DFT results

| Compound | Space group | Case | Functional | Cl offset from the closest perfect-lattice Au site [Å] |
|---|---|---|---|---|
| AuAl2 | Fm-3m | interstitial Cl, having pushed one Au off its site | r2SCAN | 0.84 |